At the RPBE ΔSCF on r2SCAN+rVV10 geometries level, a surface Ru atom (bonded to H, 6 Al and 4 Ru, and to C of the adsorbate; 0.1 Å above the adsorbate-free surface's top heavy atom; one of 2 alike) beside reacted InMe3 (split into CH3In (on Al and Ru) and 2 × CH3 (on Al and Ru)) on clean RuAl(110) surface (coverage = 1.00/nm2) (remark: its lab check passed, but had no case like this; other products may be lower) shows a core-level Ru 3d5/2 binding-energy shift (relative to the substrate's own line) of 0.10 eV.